At the rev-vdW-DF2 level, the surface reaction Ti(CH<sub>3</sub>)<sub>2</sub>Cl<sub>2</sub>_ads → Ti(CH<sub>3</sub>)Cl<sub>2</sub>_ads + CH<sub>3</sub>_ads on Al<sub>3</sub>Ti(110), Al termination (remark: this method missed its lab check; the saddle has no imaginary mode on a rigid slab) shows a forward activation barrier from the adsorbed reactant of 0.57 eV.

At the r²SCAN+rVV10//rev-vdW-DF2 level, Rh(CH<sub>2</sub>CHCH<sub>2</sub>)(CH<sub>2</sub>CHCH)* → Rh(CH<sub>2</sub>CHCH<sub>2</sub>)* + CH<sub>2</sub>CHCH* on Rh(211) (remark: the same calculation in rev-vdW-DF2 missed its lab check; the saddle has no imaginary mode on a rigid slab; the slab's lower magnetic state isn't used) shows a forward activation barrier from the adsorbed reactant of 0.26 eV.

At the r²SCAN+rVV10//rev-vdW-DF2 level, the reaction Ru(EtCp)2* → Ru(EtCp)* + (EtCp)* on Ru/Si-terminated CsCl-type RuSi(110) (remark: the same calculation in rev-vdW-DF2 missed its lab check; the saddle is mainly another motion than the bond's breaking) shows a forward activation barrier from the adsorbed reactant of 2.13 eV and an apparent activation energy relative to the gas-phase reactant of 1.06 eV.

At the r²SCAN+rVV10//rev-vdW-DF2 level, *SiCl<sub>2</sub>I<sub>2</sub> → *SiCl<sub>2</sub>I + *I on the Ni/Si-terminated NiSi(111) facet (remark: the same calculation in rev-vdW-DF2 missed its lab check) shows a forward activation barrier from the adsorbed reactant of 0.21 eV and an apparent activation energy relative to the gas-phase reactant of -0.52 eV.

At the rev-vdW-DF2 level, the reaction cyclo[C(C(C)(CH3))CHCC(C)CHCH]* → cyclo[C(C(C)(CH2))CHCC(C)CHCH]* + H* on Ru(10-11) (remark: this method missed its lab check) shows a forward activation barrier from the adsorbed reactant of 0.83 eV.

According to rev-vdW-DF2, the reaction Mo(CH3)Cl2* → MoCl2* + CH3* on Mo(110) (remark: this method missed its lab check) has a forward activation barrier from the adsorbed reactant of 0.03 eV.

According to r²SCAN+rVV10//rev-vdW-DF2, CH<sub>3</sub>NH* → CH<sub>3</sub>N* + H* on C49 TiSi<sub>2</sub>(021) (Si-terminated, a < c < b setting) (remark: the same calculation in rev-vdW-DF2 missed its lab check) has a forward activation barrier from the adsorbed reactant of 1.24 eV.

At the RPBE//rev-vdW-DF2 level, the surface reaction Ta(NH<sub>3</sub>)I<sub>2</sub>(a) → Ta(NH<sub>3</sub>)I(a) + I(a) on the N termination of ε-TaN(10-11) shows a forward activation barrier from the adsorbed reactant of 0.01 eV.

According to r²SCAN+rVV10//rev-vdW-DF2, the reaction Al(N(CH3)2)* → Al* + N(CH3)2* on Al/Rh-terminated RhAl(110) (remark: the same calculation in rev-vdW-DF2 missed its lab check) has a forward activation barrier from the adsorbed reactant of 1.26 eV.

According to RPBE//rev-vdW-DF2, the conversion of adsorbed Cp to adsorbed CHCHCHCHCH on Ir(111) has a forward activation barrier from the adsorbed reactant of 1.21 eV.

At the RPBE//rev-vdW-DF2 level, CH<sub>3</sub>NHCH* → CH<sub>3</sub>NHC* + H* on Cu(111) shows a forward activation barrier from the adsorbed reactant of 0.90 eV.

At the optB88-vdW//rev-vdW-DF2 level, CO<sub>2</sub>* ⟶ CO* + O* at the Si-terminated (011) facet of RhSi (MnP structure type, lattice constants b < a < c) (remark: the same calculation in rev-vdW-DF2 missed its lab check) shows a forward activation barrier from the adsorbed reactant of 0.56 eV and an apparent activation energy relative to the gas-phase reactant of -0.21 eV.

At the r²SCAN+rVV10//rev-vdW-DF2 level, CH<sub>3</sub>CH<sub>2</sub>CH<sub>2</sub>* → CH<sub>3</sub>CHCH<sub>2</sub>* + H* on W(110) (remark: the same calculation in rev-vdW-DF2 missed its lab check) shows a forward activation barrier from the adsorbed reactant of 0.24 eV.

At the r²SCAN+rVV10//rev-vdW-DF2 level, the reaction AlH(hfac)* → AlH* + hfac* on Al-terminated θ-CuAl2(001) (hfac: hexafluoroacetylacetonate) (remark: the same calculation in rev-vdW-DF2 missed its lab check; the barrier may be too low, as DFT didn't follow the whole path; DFT didn't follow the whole path) shows a forward activation barrier from the adsorbed reactant of 1.44 eV.

At the optB88-vdW//rev-vdW-DF2 level, Cl atom transfer from adsorbed SiClI<sub>2</sub> to the Si-terminated TaSi<sub>2</sub>(10-12) surface, leaving SiI<sub>2</sub>* (remark: the same calculation in rev-vdW-DF2 missed its lab check) shows a forward activation barrier from the adsorbed reactant of 0.36 eV.

According to r²SCAN+rVV10//rev-vdW-DF2, the decomposition of adsorbed Al(CH<sub>3</sub>CH(CH<sub>2</sub>)CH<sub>3</sub>)2(Me-amd) to adsorbed Al(CH<sub>3</sub>CH(CH<sub>2</sub>)CH<sub>3</sub>)2 and adsorbed Me-amd on the Al/Ni-terminated (110) surface of NiAl (Me-amd: N,N'-dimethylacetamidinate) (remark: the same calculation in rev-vdW-DF2 missed its lab check) has a forward activation barrier from the adsorbed reactant of 0.12 eV and an apparent activation energy relative to the gas-phase reactant of -1.55 eV.